{"compound": "CdGeP2 chalcopyrite", "system": "(110) surface, d_slab = 8.1 Å", "method": "revPBE", "ionization energy [eV]": 5.12}
{"compound": "alpha-GeTe", "space_group": "R3m", "system": "(11-20) surface, d_slab = 10.4 Å", "method": "HSEsol", "ionization energy [eV]": 4.96}